{"formula": "amorphous SiO2 with 4.1 F per nm²", "case": "etch step (*O)2SiF2 + HF(g) + NH3(g) → (*O)SiF3 + *OH + NH3(g) (HF breaking the Si-O back bond, with NH3 as the proton's relay), at the Si that starts bonded to F at 1.56, F at 1.58, O at 1.60 and O at 1.61 Å, whose 1.61 Å bond breaks, 1.45 nm² cell", "xc": "r2SCAN+rVV10", "remark": "a lower adsorbed state, with the proton already passed, may exist; one patch of a glass that a learned potential made; one site of one small amorphous model; the surface is metastable, as it has a lower form", "zero-point correction to the co-adsorption energy of both molecules before reaction [eV]": 0.16}